DFT results

Compound & Space group & Case & Method & Maximum host-atom displacement [Å] \\
\hline
SbSI & Pnma & neutral interstitial S, 24 atoms per supercell & PBE+D3(BJ) & 1.333 \\
PbAl$_{5}$Ba$_{5}$ & P$\bar{6}$m2 & neutral interstitial Pb, 33 atoms per supercell & DFT-PBE & 3.593 \\
hexagonal WSi$_{2}$ & - & neutral interstitial H atom, 27 atoms per supercell & DFT-PBE & 0.157 \\
NbTi$_{3}$B$_{4}$ & Pm & neutral B-site vacancy (site 1 of 4), 32-atom supercell, -2.4% in-plane biaxial strain, (010)-oriented in the ordered crystal's frame & DFT-PBE & 0.173 \\
cubic La$_{2}$O$_{3}$ & - & neutral interstitial O, 40 atoms per supercell & DFT (r2SCAN) & 1.214 \\
WMoS2Te2 & P3m1 & neutral Li interstitial, 24-atom cell & rev-vdW-DF2 & 0.081 \\
Al$_{2}$Cu$_{3}$Ru$_{3}$ & R$\bar{3}$m & neutral Ru-on-Al antisite defect, 32 atoms per supercell & DFT (LDA) & 0.195 \\
Sn$_{3}$Ge & P$\bar{4}$m2 & neutral interstitial Sn, biaxially strained by -1.6% in the (001) plane, cell of 32 atoms & DFT-PBE & 3.107 \\
B1 TaC & - & neutral interstitial C, 32 atoms per supercell & DFT (r2SCAN) & 0.347 \\
Pb5Se3Te2 & C2/m & neutral Cu interstitial, 30-atom cell & DFT-PBEsol & 0.225 \\
monoclinic WO$_{3}$ & P2$_{1}$/c & neutral O-site vacancy (site 6 of 6), 32 atoms per supercell & DFT-PBE & 0.254 \\
NbTaC & P3m1 & neutral interstitial Ta, 27 atoms per supercell & DFT-PBEsol & 2.088 \\